Crystal, Symmetry, Case, Functional, Remark, Substitutional energy [eV]
BaSi6N8O, Cm, "Si-site vanadium (next to 3 N and 1 O), 1 of 12 replaced", r²SCAN, doubtful, 2.10
Sc4Ir7Si6, Im-3m, "Sc-site Mg (Mg_Sc), 1 of 8 replaced", r²SCAN, -, 1.81
BiRuO3, R3c, "Sn substituting for Bi, 1 in 6", r²SCAN, doubtful: it includes the strain energy of another functional's geometry, -0.34
La2AgCuSi2, P-6m2, "Cd substituting for Ag, 1 in 4", PBE+D3, doubtful: it includes the strain energy of another functional's geometry, 0.27
ordered MoSe0.25Te1.75, P3m1, "Te-site I (I_Te) (site 3 of 7), 1 of 21 replaced", rev-vdW-DF2, -, 0.63
rocksalt CaSe, Fm-3m, "Se-site As (As_Se), 1 of 16 replaced", PBEsol, -, 3.04
In3PSb2, P3m1, "Sb-site Te (Te_Sb) (site 1 of 2), 1 of 8 replaced", PBEsol, -, -0.09
Y2C2IBr, -, "Br-site Cl (Cl_Br) in a sheet, 1 of 4 replaced", LDA, -, -0.33
Zr2Ga, I4/mcm, "Ga-site Si (Si_Ga), 1 of 8 replaced", PET-MAD-S 1.6 (machine-learned potential), -, -0.77
MgCd2S3, P63mc, "Cd-site Hg (Hg_Cd) (site 2 of 2), 1 of 12 replaced", PBE, -, 1.06
IrSi, P213, "Fe substituting for Ir, 1 in 16", r²SCAN, doubtful, 1.27
PtS, P42/mmc, "S-site P (P_S), 1-in-16 doping, with -1% equibiaxial strain parallel to (001)", PBEsol, -, 0.52